K₂P₂SO₅ (Imm2, #44)
functional: LDA
mean electron effective mass: 0.61 m_e

BaRaPd2O6 (P3m1)
functional: LDA
mean electron effective mass: 1.33 m_e

Ba2Mg2P2O (I4/mmm)
functional: r2SCAN
mean electron effective mass: 0.25 m_e

Li₄ZnN₂ (R-3m, #166)
functional: r2SCAN
mean electron effective mass: 0.62 m_e

NaRhS₂ (R-3m, #166)
functional: PBEsol
mean electron effective mass: 0.35 m_e

SrCaHgP₂ (Cmc2₁, #36)
functional: r2SCAN
mean electron effective mass: 0.18 m_e

YCO₃F (P-62m, #189)
functional: r2SCAN
mean electron effective mass: 1.70 m_e

thallium hexafluoroantimonate (TlSbF₆) (R-3, #148)
functional: r²SCAN+SOC
mean electron effective mass: 0.93 m_e

BaSnS₃ (C2/m, #12)
functional: PBEsol
mean electron effective mass: 0.76 m_e

ordered Rb₀.₇₅K₀.₂₅I (Cmmm, #65)
functional: PBEsol
mean electron effective mass: 0.32 m_e

TlCdPCl₆ (P312, #149)
functional: LDA
mean electron effective mass: 1.48 m_e

Ba₂MgS₂Br₂ (I4/mmm, #139)
functional: MGGAC
mean electron effective mass: 0.77 m_e

ordered CaZnS₁.₅Se₀.₅ (Pm, #6)
functional: r2SCAN
mean electron effective mass: 0.38 m_e

CdInGaSiO6 (R3)
functional: WC
mean electron effective mass: 0.22 m_e

Mg4Ta2O9 (P63/m)
functional: r2SCAN
mean electron effective mass: 1.03 m_e

Na₂SnH₆ (Fm-3m, #225)
functional: AM05
mean electron effective mass: 0.32 m_e

In2Ga4NP4As (P1)
functional: r2SCAN
mean electron effective mass: 0.09 m_e

SbAsV2O8 (P2)
functional: PBEsol
mean electron effective mass: 1.24 m_e

Ca₆TiO₈ (Fm-3m, #225)
functional: PBEsol
mean electron effective mass: 1.30 m_e

Ba₂MgSe₃ (Immm, #71)
functional: PBEsol
mean electron effective mass: 0.39 m_e

Ga5P4As (Imm2)
functional: r²SCAN+D3(BJ)
remark: doubtful
mean electron effective mass: 0.34 m_e

MgAg2SiTe4 (I-42m)
functional: PBEsol
mean electron effective mass: 0.09 m_e

KCa₄Sb₃ (P4/mmm, #123)
functional: r2SCAN
mean electron effective mass: 0.66 m_e

CdHgZn6Se8 (P3m1)
functional: r2SCAN
mean electron effective mass: 0.11 m_e

AuAlTe₂ (R-3m, #166)
functional: AM05
remark: doubtful
mean electron effective mass: 0.28 m_e

Ba₂BiNbO₆ (C2/m, #12)
functional: LDA
mean electron effective mass: 0.45 m_e

Ag₂CaSiSSe₃ (Cm, #8)
functional: r2SCAN
mean electron effective mass: 0.21 m_e

ScIn₂SbTe₆ (Pm, #6)
functional: r2SCAN
mean electron effective mass: 0.49 m_e

cadmium cyanamide (CdCN₂) (I-42d, #122)
functional: r2SCAN
mean electron effective mass: 0.78 m_e

KPN₂ (Fd-3m, #227)
functional: TASK
remark: doubtful
mean electron effective mass: 0.47 m_e

PbCd₄Se₅ (Imm2, #44)
functional: LMBJ
mean electron effective mass: 0.59 m_e

Li₄PbSb₂ (R-3m, #166)
functional: LDA
mean electron effective mass: 0.21 m_e